## actinium oxybromide (AcOBr) (P4/nmm, no. 129), neutral missing oxygen atom, 24-atom cell
DFT-PBEsol results
average nearest-neighbor outward relaxation at the defect site: 0.057 Å
greatest distance moved by any host atom: 0.057 Å

## MgCu3Ga2 (P63/mmc), (10-10) surface, 7.2 Å film
HISS results
calculated energy gap: 0.0 eV